First-principles data

Calculations on a neutral calcium vacancy (V_Ca) in CaAg (Pm-3m) (μ_Ca at the Ca-rich limit) with DFT-r2SCAN yield a formation energy of 1.71 eV.
With HSEsol, we obtain for In15SbTe8Se16 (Cm) a computed band gap of 1.83 eV.
Calculations on scandium orthotantalate (ScTaO4) (C2/c) with DFT-r2SCAN yield a volume of 11.0 Å³ per atom.
Calculations on corundum-type diindium trioxide (R-3c) with r²SCAN+rVV10 yield a shear modulus of 69 GPa and a Young's modulus of 183 GPa. In the lab, In2O3 (phase not stated) shows a Young's modulus of 160.03 GPa (film, 298 K, crystallised by plasma bombardment at -800 V bias, on glass, 30 nm indentation depth, nanoindentation).
Calculations on the (213) surface of Cd5In2Te8 (I-4m2) with r²SCAN+rVV10 (remark: perhaps lowered by a distortion) yield a surface energy of 0.46 J/m².
Calculations on Sr2Rh3P3 (Immm) with DFT-r2SCAN yield a net magnetic moment of 0.00 μB per atom.
With DFT-r2SCAN, we obtain for SrPbGeO5 (P-1) a formation energy of -1.95 eV per atom.
With the study of a defect (r²SCAN+rVV10, against HSE06's band edges), we obtain for hydrogen at an interstitial site (H_i) in Sb2AsS2 (C2/m) a defect's formation energy in mid-gap, under the growth that favours it of 1.26 eV.